First-principles data

| Compound | Symmetry | Case | Functional | Remark | Surface energy per unit area [J m⁻²] |
|---|---|---|---|---|---|
| YZrZn2 (110) | P4/mmm | 9.6 Å film | MACE-MPA-0 (machine-learned potential) | - | 1.1 |
| AuAsTe (001) | Pnma | 8.6 Å film | mBEEF | doubtful: it includes the strain energy of another functional's geometry | 0.7 |
| Pd3Ni (100) | I4/mmm | 7.6 Å film | DFT (PBEsol) | - | 2.0 |
| TaNb2 (001) | I4/mmm | 4.9 Å film | r²SCAN+SOC | - | 2.4 |
| Nb2CuSi2 (010) | Immm | 12.9 Å film | hybrid DFT (HSE06) | doubtful: it includes the strain energy of another functional's geometry | 2.3 |
| Hg2SeTe (110) | Pmn21 | 8.0 Å film | DFT (r2SCAN) | - | 0.2 |
| TbAgTe2 (001) | P-421m | 9.4 Å film | DFT (r2SCAN) | not the ground state; doubtful: it includes the strain energy of another functional's geometry | 0.4 |
| Ba5Ag (110) | P4/mmm | 11.7 Å film | hybrid DFT (HSE06) | doubtful: it includes the strain energy of another functional's geometry | 0.3 |
| NiCuAl3 (11-20) | R3m | 6.9 Å film | SevenNet-0 (machine-learned potential) | - | 1.1 |
| MgIrGe (10-10) | P-62m | 22.8 Å film | DFT (PBEsol) | - | 1.7 |
| Sc3Se2S (001) | Immm | 5.7 Å film | r²SCAN+SOC | - | 0.8 |
| Mg6AuZn (100) | I4/mmm | 9.1 Å film | vdW-DF-C09 | doubtful: it includes the strain energy of another functional's geometry | 1.1 |
| FeCo5Al4 (110) | P4/mmm | 4.0 Å film | DFT (PBEsol) | - | 2.5 |
| MgLaSn (100) | I4/mmm | 6.8 Å film | hybrid DFT (HSE06) | doubtful: it includes the strain energy of another functional's geometry | 1.1 |
| CdZn2SeTe2 | I-4m2 | (100) surface, 4.3 Å film | DFT (PBEsol) | - | 0.3 |
| Rb2AcOsO6 (110) | Fm-3m | 12.3 Å film | rMS-RPBEl | doubtful: it includes the strain energy of another functional's geometry | 0.6 |